First-principles data

Gd3In5O12 (P-3m1, #164) by r²SCAN -> energy of formation -2.51 eV/atom
GeMgO3 (R-3c, #167) by DD-RSH-CAM with spin-orbit coupling -> calculated excess of the least direct gap over the band gap by DD-RSH-CAM 0.00 eV
GeO4Tc (Cmmm, #65) by r²SCAN -> Debye mean of the sound speeds 4.59 km/s, highest sound speed in any direction 9.59 km/s, lowest sound speed in any direction 2.56 km/s, acoustic impedance of a polycrystal 50.5 MRayl, least lattice thermal conductivity at 300 K by Cahill's model 1.45 W/(m K)
Rh2Sc (Fd-3m, #227) by r²SCAN -> net moment 0.00 μB/atom
As3Tc4 (Pnma, #62) by r²SCAN -> density 10.00 g/cm³, energy above competing phases 213 meV/atom, cohesive energy 4.82 eV/atom, states at Fermi level 0.66 per eV per atom
wurtsalt N2ZnZr by r²SCAN -> bulk modulus 193 GPa
BCr8 (I4/mmm, #139) by r²SCAN -> density 6.24 g/cm³, energy above competing phases 306 meV/atom, cohesive energy 3.58 eV/atom, states at Fermi level 0.36 per eV per atom
F2FeNaO (P6_3/mmc, #194) by r2SCAN+U -> net moment 0.00 μB/atom